Calculated properties

| crystal | case | functional | remark | segregation energy at the most stable site, relative to a substitutional site in bulk CoSi2 (negative = favorable segregation) [eV] |
|---|---|---|---|---|
| As substituting for Si at the (112)[1-10] Σ3 symmetric tilt grain boundary in fluorite-type CoSi2 | Γ = 1/1.04 atoms/nm² | DFT-PBEsol | not checked against measurements | -0.21 |